Relaxed structures from a DFT study of an ordered monolayer of the carboxylic acid C3H6O2 (R-COOH → RCOO* + ½ H2, R = ethyl) on bare Ni(111)

They can include metastable forms, forms that only their symmetry keeps from distorting, and reference structures, such as a clean host or a free molecule. Many lattices were held, and may come from another functional. Learned potentials proposed many of the starting structures, and made any amorphous part.

A slab (6 C, 10 H, 28 Ni and 4 O atoms, net moment 18.2 μB), relaxed in rev-vdW-DF2 with the first 14 atoms held:
48
Lattice="-8.576 -2.122 0 0 -4.244 0 0 0 30" pbc="T T F"
Ni -6.126 -4.951 1
Ni -3.675 -4.951 1
Ni -7.351 -2.829 1
Ni -4.901 -2.829 1
Ni -2.45 -2.829 1
Ni 0 -2.829 1
Ni -1.225 -0.707 1
Ni -7.351 -5.659 3.001
Ni -6.126 -3.537 3.001
Ni -3.675 -3.537 3.001
Ni -1.225 -3.537 3.001
Ni -4.901 -1.415 3.001
Ni -2.45 -1.415 3.001
Ni 0 -1.415 3.001
Ni -4.909 -4.256 5.031
Ni -2.472 -4.255 5.004
Ni -8.563 -2.121 5.009
Ni -6.146 -2.119 5.047
Ni -3.683 -2.117 5.006
Ni -1.216 -2.136 4.99
Ni -7.352 -4.244 5.09
Ni -4.886 -2.839 6.947
Ni -1.241 -0.721 6.91
Ni -2.461 -2.838 6.963
Ni -3.636 -4.965 7.117
Ni -6.095 -4.931 7.12
Ni -7.36 -2.816 7.113
Ni -0.039 -2.831 7.075
O -0.545 -3.165 8.928
O -5.868 -4.902 9.045
O -7.691 -2.795 9.028
O -3.637 -1.038 9.051
C -0.001 -4.16 9.535
C -4.79 -5.286 9.609
H -1.445 -0.895 10.622
H -5.702 -2.413 10.869
C -0.567 -0.276 10.888
H -3.155 -2.827 10.973
C -4.953 -1.612 11.003
H -7.712 -3.986 11.262
H -0.959 -3.609 11.364
H -5.448 -5.09 11.627
C -3.695 -2.159 11.662
C -8.213 -3.177 11.814
H -3.01 -1.354 11.964
H -7.442 -2.524 12.25
H -3.959 -2.73 12.567
H -0.207 -1.495 12.648

A slab (6 C, 10 H, 28 Ni and 4 O atoms, net moment 18.1 μB), relaxed in rev-vdW-DF2 with the first 14 atoms held:
48
Lattice="-8.576 -2.122 0 0 -4.244 0 0 0 30" pbc="T T F"
Ni -6.126 -4.951 1
Ni -3.675 -4.951 1
Ni -7.351 -2.829 1
Ni -4.901 -2.829 1
Ni -2.45 -2.829 1
Ni 0 -2.829 1
Ni -1.225 -0.707 1
Ni -7.351 -5.659 3.001
Ni -6.126 -3.537 3.001
Ni -3.675 -3.537 3.001
Ni -1.225 -3.537 3.001
Ni -4.901 -1.415 3.001
Ni -2.45 -1.415 3.001
Ni 0 -1.415 3.001
Ni -7.361 -4.228 5.004
Ni -4.901 -4.236 4.999
Ni -2.434 -4.245 5.046
Ni -0.017 -4.247 5.003
Ni -6.122 -2.124 5.005
Ni -3.671 -2.134 5.023
Ni -1.235 -2.13 5.069
Ni -3.692 -4.966 6.939
Ni -6.105 -4.928 6.943
Ni -7.364 -2.824 6.991
Ni 0 -2.844 6.995
Ni -2.486 -2.854 7.131
Ni -4.932 -2.832 7.073
Ni -1.245 -0.757 7.111
O -7.694 -5.877 8.641
O -4.983 -2.861 9.009
O -2.721 -2.879 9.067
O -0.935 -0.759 9.103
C -0.033 -4.203 9.465
C -3.865 -2.887 9.626
H -0.692 -2.738 10.73
C -0.021 -3.609 10.845
H -7.592 -5.332 11.045
C -3.901 -2.915 11.141
H -5.442 -4.43 11.367
H -6.055 -2.77 11.37
H -3.055 -3.53 11.483
H -3.684 -1.885 11.483
C -5.228 -3.406 11.712
H -1.455 -0.771 11.677
C -0.517 -0.273 11.966
H -8.356 -3.175 12.209
H -5.207 -3.403 12.813
H -0.7 -3.93 12.88

A slab (6 C, 10 H, 28 Ni and 4 O atoms, net moment 18.2 μB), relaxed in rev-vdW-DF2 with the first 14 atoms held:
48
Lattice="4.9006 4.244 0 -6.1257 2.122 0 0 0 30" pbc="T T F"
Ni -2.45 1.415 1
Ni 0 1.415 1
Ni -3.675 3.537 1
Ni -1.225 3.537 1
Ni 1.225 3.537 1
Ni 3.675 3.537 1
Ni 0 5.659 1
Ni -1.225 0.707 3.001
Ni -4.901 2.829 3.001
Ni -2.45 2.829 3.001
Ni 0 2.829 3.001
Ni 2.45 2.829 3.001
Ni -1.225 4.951 3.001
Ni 1.225 4.951 3.001
Ni -3.672 2.133 5.012
Ni 1.234 2.12 5.012
Ni -0.011 4.233 4.996
Ni 4.887 4.247 4.99
Ni 2.464 4.255 5.039
Ni -1.244 2.139 5.059
Ni -2.457 4.245 5.084
Ni -0.012 5.658 6.912
Ni -0.004 1.424 6.967
Ni 1.224 3.536 6.961
Ni -2.475 1.422 7.086
Ni -3.719 3.546 7.113
Ni 3.695 3.558 7.084
Ni -1.184 3.535 7.153
O -2.947 1.295 8.95
O -4.009 3.293 9.049
O 3.978 3.586 8.982
O -1.087 3.71 9.11
C -3.59 2.207 9.573
C -1.702 4.703 9.631
H 0.486 1.058 11.05
C -3.872 1.916 11.031
H 2.188 3.45 11.001
H 0.673 5.119 11.043
C -1.969 4.687 11.122
H 3.478 4.613 11.288
H -2.287 3.67 11.373
H -2.901 1.864 11.55
C 3.131 3.606 11.543
C -4.834 2.871 11.73
H -1.021 4.816 11.661
H 1.796 1.658 12.069
H -5.277 2.394 12.617
H 2.943 3.559 12.628

A slab (3 C, 5 H, 16 Ni and 2 O atoms, net moment 10.2 μB), relaxed in rev-vdW-DF2 with the first 8 atoms held:
26
Lattice="-4.9006 0 0 0 -4.244 0 0 0 30" pbc="T T F"
Ni -2.45 -2.829 1
Ni 0 -2.829 1
Ni -3.675 -0.707 1
Ni -1.225 -0.707 1
Ni -3.675 -3.537 3.001
Ni -1.225 -3.537 3.001
Ni -2.45 -1.415 3.001
Ni 0 -1.415 3.001
Ni -3.688 -2.118 5.027
Ni -1.218 -2.134 5.001
Ni -2.458 -0.014 5.007
Ni -4.886 -4.236 5.052
Ni -2.454 -2.843 6.945
Ni -1.234 -0.715 6.957
Ni -0.033 -2.834 7.115
Ni -3.658 -0.716 7.115
O -0.094 -2.66 9.047
O -3.502 -0.953 9.035
C -4.204 -1.842 9.63
H -2.228 -3.144 11.018
C -4.045 -1.947 11.131
H -1.946 -1.395 11.149
H -4.707 -2.744 11.496
C -2.584 -2.219 11.499
H -4.378 -0.993 11.578
H -2.47 -2.317 12.59

A slab (3 C, 5 H, 16 Ni and 2 O atoms, net moment 10.6 μB), relaxed in rev-vdW-DF2 with the first 8 atoms held:
26
Lattice="-2.4503 4.244 0 -4.9006 0 0 0 0 30" pbc="T T F"
Ni -4.901 1.415 1
Ni -2.45 1.415 1
Ni -6.126 3.537 1
Ni -3.675 3.537 1
Ni -3.675 0.707 3.001
Ni -1.225 0.707 3.001
Ni -4.901 2.829 3.001
Ni -2.45 2.829 3.001
Ni -4.899 0.015 5.017
Ni -2.449 0.002 5.002
Ni -1.227 2.114 5.03
Ni -3.669 2.111 5.051
Ni -6.139 3.536 6.954
Ni -3.667 3.532 6.966
Ni -4.9 1.427 7.123
Ni -2.456 1.386 7.107
O -2.332 1.203 9.035
O -5.04 1.76 9.03
C -1.26 1.585 9.616
H -6.429 4.08 10.654
H -3.089 3.223 10.754
C -1.364 1.943 11.078
C -2.082 3.296 11.195
H -5.254 1.988 11.509
H -1.94 1.158 11.593
H -2.179 3.593 12.251

A slab (3 C, 5 H, 16 Ni and 2 O atoms, net moment 10.6 μB), relaxed in rev-vdW-DF2 with the first 8 atoms held:
26
Lattice="-2.4503 4.244 0 -4.9006 0 0 0 0 30" pbc="T T F"
Ni -4.901 1.415 1
Ni -2.45 1.415 1
Ni -6.126 3.537 1
Ni -3.675 3.537 1
Ni -3.675 0.707 3.001
Ni -1.225 0.707 3.001
Ni -4.901 2.829 3.001
Ni -2.45 2.829 3.001
Ni -6.125 2.133 5.003
Ni -3.675 2.141 5.012
Ni -7.347 4.239 5.049
Ni -4.902 4.242 5.029
Ni -4.895 1.426 6.965
Ni -2.461 1.431 6.951
Ni -6.132 3.528 7.11
Ni -3.678 3.559 7.125
O -6.031 3.466 9.044
O -3.818 3.922 9.026
C -4.947 3.818 9.615
H -4.53 0.792 11.051
C -4.992 4.171 11.089
H -1.973 0.865 11.2
C -3.954 0.066 11.643
H -4.416 3.404 11.637
H -2.045 3.354 11.587
H -3.93 0.396 12.693

A slab (3 C, 5 H, 20 Ni and 2 O atoms, net moment 12.8 μB), relaxed in rev-vdW-DF2 with the first 10 atoms held:
30
Lattice="-6.1257 2.122 0 0 -4.244 0 0 0 30" pbc="T T F"
Ni -2.45 -2.829 1
Ni 0 -2.829 1
Ni -3.675 -0.707 1
Ni -1.225 -0.707 1
Ni -4.901 1.415 1
Ni -1.225 -3.537 3.001
Ni -4.901 -1.415 3.001
Ni -2.45 -1.415 3.001
Ni 0 -1.415 3.001
Ni -3.675 0.707 3.001
Ni -0.015 -4.237 5.039
Ni -3.678 -2.127 4.991
Ni -4.916 -0.006 5.022
Ni -2.444 -0.005 5.011
Ni -1.212 -2.11 5.055
Ni -2.482 -2.827 6.967
Ni -3.681 -0.711 6.978
Ni -4.887 1.412 6.976
Ni -6.103 -0.708 7.121
Ni -1.254 -0.705 7.112
O -1.428 -0.454 9.025
O -6.072 -0.861 9.053
C -0.754 -3.791 9.625
H -2.596 -2.168 10.798
H -3.169 0.399 10.975
C -0.999 -3.626 11.106
C -2.431 -3.113 11.339
H -0.253 -2.925 11.509
H -0.861 -0.36 11.597
H -2.608 -2.94 12.411

A slab (3 C, 5 H, 20 Ni and 2 O atoms, net moment 12.9 μB), relaxed in rev-vdW-DF2 with the first 10 atoms held:
30
Lattice="-6.1257 2.122 0 0 -4.244 0 0 0 30" pbc="T T F"
Ni -2.45 -2.829 1
Ni 0 -2.829 1
Ni -3.675 -0.707 1
Ni -1.225 -0.707 1
Ni -4.901 1.415 1
Ni -1.225 -3.537 3.001
Ni -4.901 -1.415 3.001
Ni -2.45 -1.415 3.001
Ni 0 -1.415 3.001
Ni -3.675 0.707 3.001
Ni -3.682 -2.125 4.998
Ni -1.211 -2.121 5.04
Ni -4.907 0.02 5.025
Ni -2.441 -0.01 5.007
Ni -0.008 0.001 5.023
Ni -0.005 -2.851 7.036
Ni -2.478 -2.843 6.964
Ni -3.671 -0.692 6.955
Ni -1.277 -0.747 7.09
Ni -4.904 1.418 7.052
O -5.4 -1.699 8.771
O -1.21 -0.703 9.056
C -0.206 -0.092 9.519
C -0.038 -4.186 11.009
H -5.885 -1.013 11.198
H -5.269 1.59 11.286
H -2.137 0.25 11.533
H -1.527 -1.409 11.618
C -1.264 -0.36 11.812
H -1.081 -0.236 12.89

A slab (3 C, 5 H, 20 Ni and 2 O atoms, net moment 12.8 μB), relaxed in rev-vdW-DF2 with the first 10 atoms held:
30
Lattice="-6.1257 2.122 0 0 -4.244 0 0 0 30" pbc="T T F"
Ni -2.45 -2.829 1
Ni 0 -2.829 1
Ni -3.675 -0.707 1
Ni -1.225 -0.707 1
Ni -4.901 1.415 1
Ni -1.225 -3.537 3.001
Ni -4.901 -1.415 3.001
Ni -2.45 -1.415 3.001
Ni 0 -1.415 3.001
Ni -3.675 0.707 3.001
Ni -0.016 -4.238 5.038
Ni -3.678 -2.127 4.991
Ni -4.916 -0.007 5.019
Ni -2.444 -0.005 5.015
Ni -1.213 -2.109 5.058
Ni -2.483 -2.828 6.972
Ni -3.682 -0.712 6.978
Ni -4.889 1.41 6.97
Ni -6.109 -0.709 7.113
Ni -1.259 -0.704 7.13
O -6.012 -0.895 9.035
O -1.375 -0.481 9.06
C -0.646 -3.848 9.638
C -0.714 -3.76 11.148
H -1.543 -3.061 11.371
H -5.257 -0.165 11.395
H -1.023 -0.499 11.535
H -4.712 -1.842 11.574
C -5.541 -1.15 11.79
H -5.655 -1.076 12.882
